Nb3Mo5 [Im-3m]
functional: PET-OMAD-S (machine-learned potential)
remark: without LO-TO splitting
top optical phonon: 254 cm⁻¹

Pb6SSe5 [C2/m], (100) biaxial strain, ε∥ = +1%, ε⊥ = 0
functional: DFT-HSE06
remark: without LO-TO splitting
top optical phonon: 161 cm⁻¹

SnHfSi2O8 [P2/m], using the SnGeSi2O8 cell parameters
functional: PBE0
computed smallest direct gap: 4.671 eV

CsTlIn2Br4 [P2/m]
functional: DFT-PBEsol
energy of formation: -1.02 eV per atom